Computed values

Task: estimate the r²SCAN result for Cl at an interstitial site in W2C (tungsten hemicarbide) (#162) (Cl at its preferred site, with 8 C and 6 W in its coordination shell).
Answer: shortest Cl-C interatomic distance 2.49 Å, shortest Cl-W interatomic distance 2.51 Å and distance between the Cl atom and the closest W site of the perfect lattice 2.11 Å